First-principles data

r²SCAN gives MgCuAgI4 (Ama2) a formation energy of -0.78 eV atom⁻¹.